First-principles data

crystal & system & method & C-Si Mayer bond order (longer additional bond between the two reactants) & total Hirshfeld charge on the first reactant's atoms [e] \\
\hline
the transition state of the gas-phase silylation IrCl(CO)3 + Si2Cl6 → Ir(SiCl3)(CO)3 + SiCl4 & singlet path, step 2 of 2 & ωB97X-D3(BJ) & 0.13 & 0.17 \\